Compound	Symmetry	Functional	Result
vacancy-ordered double perovskite potassium hexachloropalladate(IV)	Fm3̄m, #225	r2SCAN+rVV10	theoretical density 2.96 g/cm3; energy relative to competing phases -118 meV atom⁻¹; atomisation energy per atom 3.02 eV per atom
Co₃PdF₁₂	P1̄, #2	r2SCAN+U	transport spin polarization for the optimal current direction 0.0 %; maximum altermagnetic spin splitting 0.00 eV; average altermagnetic (AM) splitting of opposite-spin bands 0.000 eV
LaCoC	P42/mmc	PBEsol	mean atomic volume 17 Å³ per atom
CuAuI₂	Cmme, #67	r2SCAN	ΔHf -0.1 eV per atom